DFT results

Sc3In2Al2N7 [R-3m] was studied in DFT-LDA, where its me* equals 0.38 mₑ. Within r2SCAN+D3(BJ), SiF4 (tetrafluorosilane) [I-43m] (external pressure of 4 GPa) (remark: without LO-TO splitting) is found to have a highest-frequency Γ mode without LO–TO splitting of 985 1/cm.